PET-OMat-S (machine-learned potential) run on Sr2PdWO6 in #225 finished: compression modulus = 127 GPa
GW (G0W0 from PBE) run on Li2VBiO6 in #146, (0001) in-plane biaxial strain of +2% finished: calculated band-gap energy = 2.3 eV